Calculated properties

- Fe2TlBr8 [#12]: r2SCAN+U+rVV10 magnitude of the spin contribution to the thallium magnetic moment in the presence of SOC 0.19 μB, magnitude of the spin contribution to the iron magnetic moment in the presence of SOC 3.82 μB, magnitude of the spin contribution to the bromine magnetic moment in the presence of SOC 0.09 μB
- Mg(CH2N5)2·4H2O [P-1]: r2SCAN+rVV10 energy separation ΔE to the next valence band 0.20 eV
- MnSr2NaH6 [#225]: r2SCAN E_f -0.4 eV per atom
- Sn3In4AgBa2 [#115]: r2SCAN NN In–Sn separation 2.87 Å, NN Ag–In separation 2.91 Å, NN Ba–Ag separation 3.77 Å
- Pt2Rh6Nb [#12]: r2SCAN unscreened intraband plasma energy 4.33 eV, lowest bare plasma energy over all polarisations 4.13 eV, Q_LSP (−ε′/ε″) at 633 nm 0.49, solar-weighted absorptance of an optically thick sample 24 %, fraction of daylight transmitted by a 10-nm-thick film 11 %, width of the energy range where the principal components of Re ε differ in sign 0.00 eV
- NiV2Se6 [C2/m]: HSE06 theoretical VBM–CBM gap 0.0 eV
- Ga5Pt3Ca2 [#72]: r2SCAN volume per atom 19 Å³ per atom
- Au2Pt3La [#191]: r2SCAN E_f -0.7 eV per atom
- UMgNaBr6 [#163]: r2SCAN+U electron DOS effective mass 6.0 m₀, effective density of states in the conduction band at room temperature 3.7e+20 per cm³, splitting between the lowest CB and the next like-spin CB 0.00 eV, E_CBM(opposite spin) − E_CBM 0.27 eV, m*_DOS,h 31 m₀, NV (300 K) 4.4e+21 per cm³
- Ga2ZnCu4Ti [#123]: r2SCAN compression modulus 138 GPa
- U3YP4 [#65]: r2SCAN real permittivity ε′ at 633 nm 6.9, imaginary part of the dielectric function at 633 nm 8.0
- CrBeLa3S7 [#173]: r2SCAN electron occupation of the 5d subshell per lanthanum atom 1.7, electron occupation of the 4f subshell per lanthanum atom 0.2, normalized first moment of the occupied La 4f projected density of states about the VBM -1.41 eV, electron occupation of the 3d subshell per chromium atom 4.7, normalized first moment of the occupied Cr 3d projected density of states about the VBM -2.28 eV, electron occupation of the 3p subshell per sulfur atom 4.7
- KMnP2O8 [#2]: HSE06 max abs(m) in Mn atomic spheres 2.61 μB, max abs(m) in O atomic spheres 0.32 μB
- NiCo2 [#141]: r2SCAN Co 3d projected DOS at the Fermi level (states/eV per Co atom) 0.71, Ni 3d projected DOS at the Fermi level (states/eV per Ni atom) 0.54
- Rh2PrGe2 [#139]: r2SCAN mean net atomic charge of Pr from Bader analysis 1.60 e, mean net atomic charge of Rh from Bader analysis -0.64 e, mean net atomic charge of Ge from Bader analysis -0.15 e
- Cs2LiAcBr6 [P21/c]: r2SCAN+rVV10 electric field gradient Vzz at Cs 2.58 ×10²¹ V/m², asymmetry parameter of the electric field gradient at Cs 0.54, Cs quadrupolar coupling constant CQ (absolute value) 0.214 MHz, Cs NQR frequency ν_NQR (highest line) 0.044 MHz, electric field gradient Vzz at Li 0.006 ×10²¹ V/m², asymmetry parameter of the electric field gradient at Li 0.26